Formula & Symmetry & Method & Result \\
\hline
ScGeSbTe₄ & R3m, #160 & LDA & heat of formation -0.50 eV per atom \\
Sb₂ScAlO₆ & R3m, #160 & PBEsol & calculated bandgap energy 3.10 eV \\
Ti₄NiPd & P4/mmm, #123 & PBEsol & atomic volume 14.8 Å³/atom \\
SrHfP₂O₈ & P-3m1, #164 & PET-OMat-S (machine-learned potential) & K0 71 GPa \\